Simulation summary

tetragonal TaNb$_5$In$_2$ intermetallic [I4/mmm, #139]
functional: PET-OMAD-S (machine-learned potential)
E$_f$: -0.03 eV per atom

tetragonal CaZr$_2$Ru$_2$ intermetallic [I4/mmm, #139]
functional: r2SCAN
E$_f$: -0.25 eV per atom

cubic Li$_2$ZnSi (lithium zinc silicide) [F$\bar{4}$3m, #216]
functional: PBEsol
E$_f$: -0.28 eV per atom

tetragonal AgGaGe$_5$ (silver gallium germanide) [P4/mmm, #123]
functional: HSE06
E$_f$: 0.39 eV per atom

PtGeS [P213]
functional: r2SCAN+SOC
E$_f$: -0.66 eV per atom

monoclinic MgCd$_2$Cl$_6$ (magnesium cadmium chloride) [C2/m, #12]
functional: HSE06+D3(BJ)
E$_f$: -1.57 eV per atom

Ru2Al3 [P-3m1]
functional: r2SCAN+rVV10
E$_f$: -0.46 eV per atom

LaAu2Zn2 [I4/mmm]
functional: r2SCAN
E$_f$: -0.62 eV per atom